## luzonite-type Ga3AlAs4, W interstitial, atomically ordered alloy
r2SCAN results
dNN(W–Ga) at q = +2: 2.57 Å
dNN(W–Ga) at q = +1: 2.58 Å
dNN(W–Ga) at q = 0: 2.54 Å